{"formula": "m-HfO2", "case": "nearest-neighbor Mg_Hf–Y_Hf pair, in its lowest form at each charge", "xc": "HSE", "remark": "the supercell may bias an open shell's anisotropy; its two charges lie on unlike sites or axes; not checked against measurements", "ε(0/-1) − E_VBM at ΔV/V = -1.5% (hydrostatic) [eV]": 1.041, "ε(0/-1) − E_VBM at ΔV/V = +1.5% (hydrostatic) [eV]": 1.049, "defect level E(0/-1) − Ev, (001) biaxial strain of -2% [eV]": 1.168, "defect level E(0/-1) − Ev, (001) biaxial strain of +2% [eV]": 0.946, "CTL (0/-1) referenced to the valence band edge at -1% strain, uniaxial loading along [100] [eV]": 1.095, "CTL (0/-1) referenced to the valence band edge at +1% strain, uniaxial loading along [100] [eV]": 0.973}
{"formula": "CaF2", "sg": "Fm-3m", "case": "Y on Ca's site next to a vacancy of F, in its lowest form at each charge", "xc": "HSE", "remark": "the supercell may bias an open shell's anisotropy; not checked against measurements", "ε(+1/0) − E_VBM at ΔV/V = -1.5% (hydrostatic) [eV]": 7.660, "ε(+1/0) − E_VBM at ΔV/V = +1.5% (hydrostatic) [eV]": 7.616, "(+1/0) transition level above the valence band maximum under -2% biaxial (001) in-plane strain, for the lowest-energy orientation [eV]": 7.619, "(+1/0) transition level above the valence band maximum under +2% biaxial (001) in-plane strain, for the lowest-energy orientation [eV]": 7.485, "defect level E(+1/0) − Ev in the most stable orientation, uniaxially stressed along [110] to -1% strain [eV]": 7.635, "defect level E(+1/0) − Ev in the most stable orientation, uniaxially stressed along [110] to +1% strain [eV]": 7.615}